Calculated properties

When Zn on In's site next to interstitial H in bixbyite In2O3 (Ia-3) (in its lowest form at each charge) is calculated with DD-r2SCAN (remark: not checked against measurements), the ΔV_rel (q = +1, E_F = E_V) is 0.6 Å3 and the relaxation volume in charge state +1 with the Fermi level at the conduction band minimum is 6.3 Å3.

We ran r2SCAN on a substitutional sulfur dopant complexed with a substitutional selenium dopant in diamond cubic silicon (Fd-3m) (in its lowest form at each charge) and found that its relaxation volume ΔV_rel of the 0 charge state is 3.4 Å3, its strain derivative of the formation energy in charge state 0 under tensile biaxial strain in the (001) plane is -26 meV/%, its rate of change of the formation energy with uniaxial-stress tensile strain along [110], q = 0, lowest value over orientations is -33 meV/% and its rate of change of the formation energy with uniaxial-stress tensile strain along [110], q = 0, highest value over orientations is 8 meV/%.

We ran HSE06 on antisite arsenic on the boron sublattice complexed with the boron vacancy in cubic boron arsenide (F-43m) (in its lowest form at each charge) (remark: not checked against measurements) and found that its ΔV_rel (q = -1, E_F = E_V) is 12.3 Å3, its relaxation volume in charge state -1 with the Fermi level at the conduction band minimum is 13.4 Å3, its minimum dE_f/dε over defect orientations for biaxial tensile strain in the (001) plane, q = -1, E_F at the VBM is -177 meV/%, its upper bound over defect orientations of the formation energy change per unit tensile biaxial strain in the (001) plane, charge -1, Fermi level at VBM is -156 meV/%, its strain derivative of the defect formation energy for uniaxial stress along [110] (tensile strain positive), charge state -1, E_F at the VBM, minimum over defect orientations is -115 meV/% and its max. dE_f/dε over orientations (uniaxial stress ∥ [110], tensile ε > 0, q = -1, E_F = E_VBM) is -59 meV/%.

We ran r2SCAN on a gallium-for-silicon substitution complexed with a vanadium-for-silicon substitution in 4H-silicon carbide (in its lowest form at each charge) (remark: not checked against measurements) and found that its ΔV_rel (q = -1, E_F = E_V) is 8.2 Å3, its relaxation volume in charge state -1 with the Fermi level at the conduction band minimum is 7.8 Å3, its strain derivative of the defect formation energy, dE_f/dε, for biaxial tension in the (001) plane, q = -1, E_F at the VBM is -217 meV/%, its strain derivative of the defect formation energy for uniaxial stress along [100] (tensile strain positive), charge state -1, E_F at the VBM, minimum over defect orientations is -91 meV/% and its max. dE_f/dε over orientations (uniaxial stress ∥ [100], tensile ε > 0, q = -1, E_F = E_VBM) is -78 meV/%.

When a lutetium-for-hafnium substitution complexed with a tin-for-hafnium substitution in monoclinic hafnium oxide (in its lowest form at each charge) is calculated with HSEsol (remark: not checked against measurements), the ΔV_rel (q = -1, E_F = E_V) is 6.9 Å3, the relaxation volume in charge state -1 with the Fermi level at the conduction band minimum is 5.1 Å3, the strain derivative of the defect formation energy, dE_f/dε, for biaxial tension in the (001) plane, q = -1, E_F at the VBM is -83 meV/% and the ∂E_form/∂ε for [100] uniaxial loading with free lateral relaxation, tensile strain positive, charge -1, Fermi energy at the VBM is -79 meV/%.

When a boron-for-silicon substitution complexed with a sulfur-for-oxygen substitution in alpha-quartz silica (P3221) (in its lowest form at each charge) is calculated with HSE06 (remark: not checked against measurements), the relaxation volume ΔV_rel of the 0 charge state is 13.4 Å3.

We ran r2SCAN on a calcium-for-aluminum substitution complexed with a silicon-for-aluminum substitution in sapphire (alumina) (in its lowest form at each charge) (remark: not checked against measurements) and found that its ΔV_rel (q = -2, E_F = E_V) is 21.9 Å3, its relaxation volume in charge state -2 with the Fermi level at the conduction band minimum is 6.0 Å3, its strain derivative of the defect formation energy, dE_f/dε, for biaxial tension in the (001) plane, q = -2, E_F at the VBM is -848 meV/%, its strain derivative of the defect formation energy for uniaxial stress along [100] (tensile strain positive), charge state -2, E_F at the VBM, minimum over defect orientations is -327 meV/% and its max. dE_f/dε over orientations (uniaxial stress ∥ [100], tensile ε > 0, q = -2, E_F = E_VBM) is -281 meV/%.

We ran r2SCAN on Ga on Ge's site next to Si on Ge's site in rutile GeO2 (P42/mnm) (in its lowest form at each charge) (remark: not checked against measurements) and found that its ΔV_rel (q = -1, E_F = E_V) is -1.8 Å3, its relaxation volume in charge state -1 with the Fermi level at the conduction band minimum is -10.0 Å3, its strain derivative of the defect formation energy, dE_f/dε, for biaxial tension in the (001) plane, q = -1, E_F at the VBM is 24 meV/% and its ∂E_form/∂ε for [100] uniaxial loading with free lateral relaxation, tensile strain positive, charge -1, Fermi energy at the VBM is 6 meV/%.